Ti2VO5 (C2/c)
functional: r2SCAN+U
RMS atomic displacement (Ti, a axis, 298 K): 0.061 Å
u_rms(Ti) along b at 298 K: 0.069 Å
root-mean-square displacement of titanium along the c axis at 298 K: 0.065 Å
RMS atomic displacement (V, a axis, 298 K): 0.066 Å
u_rms(V) along b at 298 K: 0.058 Å
root-mean-square displacement of vanadium along the c axis at 298 K: 0.062 Å

NaZnHSe (R-3m)
functional: DFT (r2SCAN)
root-mean-square displacement of selenium along the c axis at 298 K: 0.140 Å
298 K rms displacement ⟨u_⊥c²⟩^(1/2) of selenium atoms: 0.098 Å

NiRuSe4 (P21/c)
functional: DFT (r2SCAN)
RMS atomic displacement (Se, a axis, 298 K): 0.066 Å
u_rms(Se) along b at 298 K: 0.066 Å
root-mean-square displacement of selenium along the c axis at 298 K: 0.066 Å

NiU3O10 (P-1)
functional: r2SCAN+U
RMS atomic displacement (O, a axis, 298 K): 0.100 Å
u_rms(O) along b at 298 K: 0.101 Å
root-mean-square displacement of oxygen along the c axis at 298 K: 0.099 Å

CoMnSc2O6 (P21/c)
functional: r2SCAN+U
RMS atomic displacement (Co, a axis, 298 K): 0.066 Å
u_rms(Co) along b at 298 K: 0.060 Å
root-mean-square displacement of cobalt along the c axis at 298 K: 0.064 Å
RMS atomic displacement (Mn, a axis, 298 K): 0.054 Å
u_rms(Mn) along b at 298 K: 0.053 Å
root-mean-square displacement of manganese along the c axis at 298 K: 0.057 Å

triclinic Mg2B2O5
functional: DFT (r2SCAN)
RMS atomic displacement (O, a axis, 298 K): 0.089 Å
u_rms(O) along b at 298 K: 0.073 Å
root-mean-square displacement of oxygen along the c axis at 298 K: 0.073 Å

Ge2ON2 (Cmc21)
functional: DFT (r2SCAN)
RMS atomic displacement (N, a axis, 298 K): 0.094 Å
u_rms(N) along b at 298 K: 0.071 Å
root-mean-square displacement of nitrogen along the c axis at 298 K: 0.066 Å

Mg2PdO4 (Imma)
functional: DFT (r2SCAN)
RMS atomic displacement (Mg, a axis, 298 K): 0.074 Å
u_rms(Mg) along b at 298 K: 0.069 Å
root-mean-square displacement of magnesium along the c axis at 298 K: 0.072 Å
RMS atomic displacement (Pd, a axis, 298 K): 0.057 Å
u_rms(Pd) along b at 298 K: 0.049 Å
root-mean-square displacement of palladium along the c axis at 298 K: 0.054 Å

AgCuIn2Sn2S8 (Imm2)
functional: DFT (r2SCAN)
RMS atomic displacement (In, a axis, 298 K): 0.108 Å
u_rms(In) along b at 298 K: 0.097 Å
root-mean-square displacement of indium along the c axis at 298 K: 0.106 Å
RMS atomic displacement (Sn, a axis, 298 K): 0.087 Å
u_rms(Sn) along b at 298 K: 0.104 Å
root-mean-square displacement of tin along the c axis at 298 K: 0.092 Å

Sc2GeS4 (Pnma)
functional: DFT (r2SCAN)
RMS atomic displacement (Sc, a axis, 298 K): 0.122 Å
u_rms(Sc) along b at 298 K: 0.091 Å
root-mean-square displacement of scandium along the c axis at 298 K: 0.100 Å
RMS atomic displacement (Ge, a axis, 298 K): 0.135 Å
u_rms(Ge) along b at 298 K: 0.203 Å
root-mean-square displacement of germanium along the c axis at 298 K: 0.156 Å

CrSiAsO (Pmc21)
functional: DFT (r2SCAN)
RMS atomic displacement (As, a axis, 298 K): 0.083 Å
u_rms(As) along b at 298 K: 0.081 Å
root-mean-square displacement of arsenic along the c axis at 298 K: 0.081 Å
RMS atomic displacement (O, a axis, 298 K): 0.088 Å
u_rms(O) along b at 298 K: 0.090 Å
root-mean-square displacement of oxygen along the c axis at 298 K: 0.084 Å

MgMnGe2O6 (C2/c)
functional: r2SCAN+U
RMS atomic displacement (Ge, a axis, 298 K): 0.062 Å
u_rms(Ge) along b at 298 K: 0.068 Å
root-mean-square displacement of germanium along the c axis at 298 K: 0.065 Å
RMS atomic displacement (O, a axis, 298 K): 0.081 Å
u_rms(O) along b at 298 K: 0.082 Å
root-mean-square displacement of oxygen along the c axis at 298 K: 0.078 Å